DFT results

ReTa$_{11}$Ge$_{24}$ in C222 by r2SCAN => net magnetic moment 0.00 μB/atom
AsS2 in P21 by r²SCAN+rVV10 => bulk modulus 18 GPa
(0001)-oriented La$_{3}$KTe$_{4}$ surface in P6$_{3}$/mmc by r²SCAN+rVV10 => surface energy 0.47 J/m2
stannite-type SnHgCu$_{2}$Te$_{4}$ by r²SCAN+rVV10 => shear modulus 20 GPa, Young's modulus 54 GPa
(021)-oriented W$_{2}$BaO$_{6}$ surface in C2/m by r²SCAN+U (remark: perhaps lowered by a distortion) => surface energy 0.64 J/m2
Nb$_{4}$SbO$_{20}$P$_{3}$ in P-4 by HSE06 => calculated band gap 4.35 eV
(10-10)-oriented Al$_{6}$Be$_{2}$Ru$_{3}$Hf surface in P6/mmm by r2SCAN => surface energy 1.94 J/m2
CdMg$_{2}$Se$_{3}$ in P-3m1 by r2SCAN => volume 21.3 Å³/atom
Nd$_{2}$As$_{3}$Se in P2$_{1}$/m by r²SCAN+rVV10 (remark: 4f moments left out) => net magnetic moment 0.00 μB/atom
Nb$_{2}$CrO$_{3}$ in P4/mmm by r2SCAN => volume 11.7 Å³/atom
Ir$_{6}$Y$_{7}$ in I4/mmm, without spin polarization by r2SCAN => volume 21.3 Å³/atom
NbCoSi in Pnma by r2SCAN => density 7.56 g/cm³, cohesive energy 5.95 eV/atom, states at Fermi level 0.25 per eV per atom
LaNb8O14 in Pbam by r2SCAN => bulk modulus 202 GPa
Al$_{3}$Zn$_{2}$Sb$_{3}$Te$_{2}$ in Imm2 by r²SCAN+rVV10 => bulk modulus 54 GPa
NdCuO3 in Pnma by r²SCAN+U (remark: 4f levels left out) => calculated least direct gap 0.39 eV, calculated band gap with spin-orbit coupling 0.38 eV
ZnNH$_{2}$F in Pmm2 by r2SCAN => density 3.54 g/cm³, energy above competing phases 30 meV/atom, cohesive energy 3.39 eV/atom